DFT results

Calculations on the titanium germanide TiGe (space group #216) (constrained to the PbGe lattice) with PBE yield a longitudinal speed of sound in a polycrystal of 2.953 km/s, a transverse speed of sound in a polycrystal of 1.755 km/s and an elastic Debye temperature of 179.9 K.
Calculations on the Fe-Pt-Au compound FePt$_{2}$Au (space group #123) with PBEsol (remark: not the ground state) yield a longitudinal speed of sound in a polycrystal of 4.297 km/s, a transverse speed of sound in a polycrystal of 2.075 km/s and an elastic Debye temperature of 282.5 K.